Calculated properties

1. CaF2-type cobalt disilicide: r²SCAN + Boltzmann transport with electron-phonon scattering (remark: this method missed its lab check on Hall coefficients for a constant mean free path) 295 K ordinary Hall coeff. (low field, − for electrons, + for holes) 2.19 ×10⁻¹⁰ m³/C, phonon-limited Hall mobility μH at 295 K 25 cm² V⁻¹ s⁻¹
2. FeSi-type ZrSb, r²SCAN geometry: LAK + Boltzmann transport with a constant relaxation time (remark: the same calculation in r2SCAN missed its lab check on Hall coefficients for a constant mean free path; the mean Hall coefficient's sign depends on the scattering that is assumed) 295 K ordinary Hall coeff. (low field, − for electrons, + for holes) -0.561 ×10⁻¹⁰ m³/C